Formula & Space group & System & Functional & Remark & Result & lab value \\
\hline
C & No. 69 & 2D sheet, 2 layers thick & rev-vdW-DF2 & - & WF 4.3 eV & C (graphene): work function 4.5 eV (monolayer, pristine, undoped) \\
ferroelectric LiNbO$_3$ & - & - & DFT (PBEsol) & - & static relative permittivity 38 & static permittivity 28 (single crystal, along polar axis) \\
Hf$_2$ZrS$_6$ & No. 12 & 2D sheet, 2 layers thick & HSE06@PBE & - & computed minimum direct energy gap 2.188 eV & - \\
Pb$_3$SnS$_4$ & No. 123 & neutral missing S atom (v$_{S}$) (next to 5 Pb and 1 Sn), 32-atom supercell, elemental reference states & revPBE & doubtful: it includes the strain energy of another functional's geometry & defect formation enthalpy ΔH$_f$ 1.8 eV & - \\